* TiSnSe$_3$ in Pnma, #62: r2SCAN+rVV10 volume 24.6 Å³/atom
* LaCrFeP2 in I-4m2: r²SCAN quadrupole coupling size (Cr) 6.12 MHz, highest NQR line (Cr) 3.06 MHz, field gradient Vzz (Fe) -0.91 ×10²¹ V/m², field gradient's asymmetry (Fe) 0.00, field gradient Vzz (P) -1.30 ×10²¹ V/m², field gradient's asymmetry (P) 0.71
* CePrN$_2$ in R$\bar{3}$m, #166: r²SCAN electrons per atom (filled shells, N 2p) 4.0, band centre from the Fermi level (filled shells, N 2p) -2.70 eV
* Ra$_2$PCl in R$\bar{3}$m, #166: r2SCAN+rVV10 mean Bader charge (Ra) 1.41 e, mean Bader charge (P) -1.94 e, mean Bader charge (Cl) -0.89 e
* Sr$_2$MgGa in P4/mmm, #123: r²SCAN formation energy -0.23 eV/atom
* LaNi3Al9 in R32: r²SCAN permittivity at 633 nm (ε1) 15, permittivity at 633 nm (ε2) 25
* Sc2MgPt2 in P4/mbm: r²SCAN (remark: metallic, and in good metals electrons carry most of the heat) bulk over shear modulus 4.25, longitudinal sound speed 4.13 km/s, transverse sound speed 1.75 km/s, mean sound speed 1.98 km/s, Debye temperature 221 K, minimum lattice thermal conductivity 0.60 W/(m K)
* Ta2Nb3Ru3 in R3m: r²SCAN reflectance (450 nm) 62 %, reflectance (550 nm) 63 %, reflectance (633 nm) 63 %, reflectance (650 nm) 63 %
* Li2PdI6 in No. 162: r2SCAN+rVV10 shifted to the HSE06 gap refractive index at long wavelengths 2.89, electronic permittivity 8.37, refractive index at 589 nm 2.65, birefringence at long wavelengths 0.265, birefringence at 589 nm 0.453, onset of direct absorption at 1 per μm 1.34 eV
* Y5ScZn4 in Pmmm: r²SCAN elastic constant (C44) 49.3 GPa, elastic constant (C55) 49.0 GPa, elastic constant (C66) 43.5 GPa
* Zr$_3$Pt$_2$AuAl$_3$ in P$\bar{6}$2m, #189: r²SCAN electrons per atom (filled shells, Al 3p) 2.5, band centre from the Fermi level (filled shells, Al 3p) -3.38 eV
* TlYSn$_2$Br$_8$ in P2/m, #10: r2SCAN+rVV10 formation energy -1.23 eV/atom
* Ce$_4$MgTi$_3$O$_{12}$ in P$\bar{1}$, #2: r2SCAN+U magnetisation 0.28 T
* CaMo$_2$O$_4$ in Cmcm, #63: r2SCAN+U electrons per atom (filled shells, Mo 4d) 4.1, band centre from the valence band top (filled shells, Mo 4d) -3.09 eV, electrons per atom (filled shells, O 2p) 5.1, band centre from the valence band top (filled shells, O 2p) -3.98 eV
* LiUVO$_6$ in P$\bar{1}$, #2: r²SCAN quadrupole coupling size (V) 2.70 MHz, highest NQR line (V) 0.572 MHz
* Sc$_3$Sb$_2$Te in Immm, #71: r2SCAN+rVV10 colour CIELAB (L*) 68, colour CIELAB (a*) 0.00, colour CIELAB (b*) -3, colour CIELAB (C*) 3
* SrPdZn$_2$ in Cmcm, #63: r²SCAN unscreened plasma energy of free electrons 4.75 eV, least unscreened plasma energy over polarisations 3.42 eV, lowest plasmon 10.42 eV, plasmonic quality −ε1/ε2 at 633 nm 1.0, sunlight absorbed by an opaque piece 32 %, daylight through a 10 nm film 40 %
* Li$_6$CuCl$_8$ in I4/mmm, #139: HSE calculated least direct gap 2.34 eV
* BaCuSn$_2$ in Cmmm, #65: r²SCAN mean interband ε2 from 800 to 2500 nm 22
* Zr$_2$Ru$_{12}$Si$_7$ in P$\bar{6}$, #174: r²SCAN states at the Fermi level 0.77 per eV per atom
* WOBr$_4$ in I4, #79: r2SCAN+rVV10 formation energy -1.00 eV/atom [measured: formation enthalpy -130.1 kcal/mol (298 K)]
* Hf$_3$N$_2$ in R$\bar{3}$c, #167: r²SCAN resistivity times mean free path along worst axis 28.5 ×10⁻¹⁶ Ω m²
* Al2Cl8KRb in R-3, no. 148: r2SCAN+rVV10 hole mass (in the ab plane) 15 m_e, hole mass (along c) 7.2 m_e
* K$_3$InCl$_4$ in Cmmm, #65: r2SCAN+rVV10 mean Bader charge (K) 0.85 e, mean Bader charge (In) 0.77 e, mean Bader charge (Cl) -0.83 e